DFT results

amorphous InGaZnO$_{4}$ with 6.9 OH/nm², loss peak (mostly the O-H stretch of OH bonded to Ga) in the infrared difference spectrum (after less before, reacting groups only, field normal to the surface, 20 cm-1 line width) of the step O-H* + O-Si(SiCl3)Cl2* → (O)2Si(SiCl3)Cl* + HCl (earlier: Si2Cl6 binds at O-H and loses Cl as HCl; SiCl3 = trichlorosilyl), 1.2 nm² cell by r²SCAN+rVV10 (remark: not checked against measurements; one small patch, and a learned potential made the glass; the product may have lower forms) => infrared intensity lost (per cell, as that of one line of the same height) 3.8 km/mol
hydroxylated α-Al2O3(0001), with 15.3 bridging OH per nm², loss peak (mostly the O-H stretch of OH bonded to Hf; the higher in wavenumber of 2 such) in the infrared difference spectrum (after less before, reacting groups only, field normal to the surface, 20 cm-1 line width) of the step O-H* + O-Hf(OH)3* → (O)2Hf(OH)2* + H2O (earlier: HfCl4 binds at O-H and loses Cl as HCl, then H2O replaces the grafted group's Cl with OH, releasing HCl (three times)), 1.4 nm² cell by r²SCAN+rVV10 (remark: not checked against measurements; the product may have lower forms) => infrared intensity lost (per cell, as that of one line of the same height) 22 km/mol
H-covered Al0.25Ga0.75N(0001), loss peak (mostly the Ga-H stretch of GaH bonded to three N) in the infrared difference spectrum (after less before, reacting groups only, field normal to the surface, 20 cm-1 line width) of the step H* + H* → H2(g) (at two neighbouring top atoms (Ga-H and Ga-H); with H on three top atoms in four), 1.0 nm² cell by r²SCAN+rVV10 (remark: not checked against measurements; the product may have lower forms) => infrared intensity lost (per cell, as that of one line of the same height) 50 km/mol
2×1 Si(001) surface (clean except at the reaction site), loss peak (mostly the antisymmetric Si-H stretch of SiH2 bonded to two Ge) in the infrared difference spectrum (after less before, reacting groups only, field normal to the surface, 20 cm-1 line width) of the step SiH2* → SiH* + H* (bridging neighbouring atoms of two dimers in one row (Ge and Ge)), 2.4 nm² cell by r²SCAN+rVV10 (remark: not checked against measurements; the product may have lower forms) => infrared intensity lost (per cell, as that of one line of the same height) 29 km/mol
H-covered (2×2)-In$_{0.5}$Ga$_{0.5}$P(001), loss peak (mostly the P-H stretch of PH bonded to Ga, In and P) in the infrared difference spectrum (after less before, reacting groups only, field normal to the surface, 20 cm-1 line width) of the step Zn(CH3)2(g) + H* → ZnCH3* + CH4(g) (at a surface P atom; with one H on each dimer), 1.3 nm² cell by r²SCAN+rVV10 (remark: not checked against measurements; the product may have lower forms) => infrared intensity lost (per cell, as that of one line of the same height) 1.8 km/mol